[RPBE//r2SCAN+rVV10] amorphous SiO2 surface with an OH density of 4.1 nm⁻², reaction O-SiCl3* + H2O → O-SiCl2(OH)* + HCl (co-reactant's ligand exchange; following O-H* + SiCl4 → O-SiCl3* + HCl; the grafted Si is bonded to one O of the surface), 1.45 nm² slab cell (remark: not checked against measurements; one patch of a glass that a learned potential made): binding energy before reaction (negative if bound) = -0.30 eV, reaction energy ΔE, separated reactants → separated products = -0.07 eV, energy of the separated products relative to the separated reactants, at the best site found = -0.24 eV, product-complex energy relative to the separated reactants (products adsorbed, not yet desorbed) = -0.10 eV, E_des (product) = 0.03 eV
[LDA] Lu-doped wurtzite GaN with Lu on 16.7% of cation sites, (0001) film, 0% biaxial strain, one Ga40Lu8N48 SQS (remark: not checked against measurements): kt2 (electromechanical coupling) = 5.0 %
[scalar-relativistic ωB97M-V] neutral Xe atom interacting with a neutral Hf atom in vacuum, lowest unrestricted SCF solution located (remark: unlike r2SCAN's): excess of α over β electrons at an interatomic distance of 0.45 Å = 2, excess of α over β electrons at an interatomic distance of 1.3 Å = 0.00, excess of α over β electrons at an interatomic distance of 1.5 Å = 2, excess of α over β electrons at an interatomic distance of 1.6 Å = 2
[HISS] monoclinic HfZrO4 (space group Pc, No. 7), Zr vacancy, total spin moment of 1 μB in the -1 charge state and 0 μB in the -2 charge state: configuration coordinate displacement ΔQ for the -1/-2 transition = 2.77 amu^½ Å, max. atomic displacement, -1/-2 = 0.25 Å
[r2SCAN ΔSCF] anatase TiO2, F at the O position, charge +1, atom: O with 3 Ti at 1.82 to 2.03 Å, 3.8 Å from the defect (remark: such values missed their lab check): change in oxygen 1s binding energy from its perfect-crystal value = 0.39 eV, O 1s BE shift due to initial-state effects, relative to the perfect lattice = 0.32 eV, screening contribution to the O 1s binding-energy shift with respect to the pristine crystal = 0.07 eV
[PBE0-D3(BJ)//ωB97X-D3(BJ)] the gas-phase dissociative electron attachment e⁻ + CF3CHF → CF3⁻ + CHF, parent molecule: 1,2,2,2-tetrafluoroethyl radical (remark: not checked against measurements): 0 K thermochemical threshold energy = 2.57 eV
[r2SCAN+rVV10] wurtzite Al0.67Sc0.33N with Y on 8.33% of the cation sites, stress-free, one quasi-random Al28Sc16Y4N48 cell, single domain: frozen-ion piezoelectric stress coefficient e33 = -0.49 C m⁻², internal-strain contribution to the piezoelectric constant e33 = 3.09 C m⁻², elastic constant C33 without internal-strain relaxation = 345 GPa
[LAK ΔSCF on r2SCAN geometries] amorphous Ta2O5 film with TiN(001) top and bottom electrodes, Ti atom (bonded to 5 N at 2.05 to 2.15 Å and 1 O at 2.21 Å; in the electrode's outer plane) in a stack (remark: atoms' shifts narrowly missed their lab check; one small model of the interface): XPS binding energy of Ti 2p3/2 with respect to the Fermi level, calibrated to a single experimental line = 455.25 eV, Ti 2p chemical shift from the mean binding energy in the electrode interior = 0.26 eV